Computed values

Q: What does DFT-LDA give for CuBr2 (cupric bromide) in No. 12?
A: The formation energy is -0.62 eV/atom.
Measurements on it find a formation enthalpy of -138.9 kJ/mol (298 K).